DFT results

compound; symmetry; system; theory; result
GaAl3N4; I-42m; O on N's site; HSE06's form, relaxed; "donor ionisation energy in the relaxed hybrid-DFT calculation, measured down from the CBM 0.17 eV; acceptor ionisation level of the defect measured from the top of the valence band, relaxed and computed with the hybrid functional 5.13 eV; maximum defect level depth ΔE from the closer band edge, using a hybrid functional with structural relaxation 0.17 eV"
Zn3BeTe4 (zinc beryllium telluride); #215; N_{Te} center; HSE06's form, relaxed; donor ionisation energy in the relaxed hybrid-DFT calculation, measured down from the CBM 3.47 eV